Calculated properties

We ran r2SCAN on gamma′-Fe3PdN and found that its mean atomic volume is 11.4 Å³ per atom.

We ran PET-OMat-S (machine-learned potential) on orthorhombic Ba4SbCl5 in Immm and found that its mean atomic volume is 39.3 Å³ per atom.